## HfOSe in P2₁3
r²SCAN results
electron polaron mass: 1.3 m_e

## Ba₂Hf₂O₇Sr in I4/mmm
r²SCAN results
electron polaron mass: 2.9 m_e

## Ga2SiSe in I-42d
r²SCAN results
electron polaron mass: 0.26 m_e
hole polaron mass: 0.45 m_e

## Y2Hf2O5Se2 in I4/mmm
r²SCAN results
electron polaron mass: 1.2 m_e